{"compound": "Mg2ZnAl2Si3N8", "space_group": "Pm", "method": "DFT (PBEsol)", "mean atomic volume [Å^3/atom]": 10.5}